Computed values

r2SCAN meta-GGA gives CaMg2Ge (#129) an unscreened free-carrier plasma energy ħω_p of 3.23 eV, an unscreened plasma energy (minimum over polarisation directions) of 0.91 eV, a lowest plasmon energy ħω_pl of 12.29 eV, a solar absorptance of an opaque sample of 47 %, a visible transmittance T_vis at a film thickness of 10 nm of 16 % and a width of the photon-energy range with hyperbolic dispersion of 0.13 eV.
r2SCAN meta-GGA gives Ca(N3)2 (#70) a 11 component of the elastic stiffness tensor in Voigt notation of 113 GPa, a 12 component of the elastic stiffness tensor in Voigt notation of 57.2 GPa, a 13 component of the elastic stiffness tensor in Voigt notation of 22.8 GPa, a 22 component of the elastic stiffness tensor in Voigt notation of 101 GPa, a 23 component of the elastic stiffness tensor in Voigt notation of 27.9 GPa and a 33 component of the elastic stiffness tensor in Voigt notation of 64.5 GPa.
r2SCAN+U gives RbNa7Co2O6 (#12) a largest magnetic moment from the spin density integrated over an atomic sphere of 2.37 μB.
r2SCAN+rVV10 gives Sc7GaI12 (#148) a computed minimum direct energy gap of 0.21 eV and a bandgap calculated with spin–orbit coupling (SOC) of 0.10 eV.
r2SCAN meta-GGA gives SrPd4Pt (#65) an avg. Bader vol. (Sr) of 17.6 Å3, an avg. Bader vol. (Pd) of 18.1 Å3 and an avg. Bader vol. (Pt) of 21.2 Å3.
r2SCAN meta-GGA predicts that ScMnCo (#74) (remark: metallic, and in good metals electrons carry most of the heat) has a B/G of 1.90, a longitudinal acoustic velocity of 5.55 km/s, a sound velocity vT (shear mode) of 3.09 km/s, a Debye sound velocity vD of 3.44 km/s, a Debye temperature θD of 415 K and a minimum phonon thermal conductivity of 1.1 W m-1 K-1.
r2SCAN meta-GGA predicts that SrPd8P2 (#12) has a lightness (L*) of 80, a redness (a*) of 0.00, a color parameter b* of 3 and a CIELAB chroma of 3.
r2SCAN+rVV10 shifted to the HSE06 gap gives CdSn2F6·6H2O (#2) a zero-frequency electronic refractive index of 1.58, an ion-clamped dielectric constant of 2.48, a RI at 589 nm of 1.60, a long-wavelength birefringence of 0.023, a 589 nm birefringence of 0.029 and a constringence of 35.
r2SCAN meta-GGA predicts that Cs2TlCa2F7 (I4/mmm) has an energy above the ground-state hull of 36 meV per atom, a cohesive energy (E_coh) of 4.54 eV per atom, a mass density of 4.79 g/cm3 and a formation enthalpy with spin-orbit coupling of -3.378 eV per atom.
r2SCAN+U predicts that iota-phase Ce7O12 has a shear modulus G of 59.6 GPa, a tensile modulus of 157 GPa, a Poisson's ratio ν of 0.32, a mass density of 6.54 g/cm3, an inverse volume compressibility of 146 GPa and an AU of 0.06.
r2SCAN+U gives Li2MnP2O7 (#14) a computed minimum direct energy gap of 4.68 eV.
HSE06 hybrid DFT predicts that Cs3RbCa2F9 (#164) has a computed bandgap of 0.00 eV.